SrNiPdGaSi (Pma2), 2/2 superlattice | r²SCAN | mean distance from Ni to its 4 nearest neighbours 2.389 Å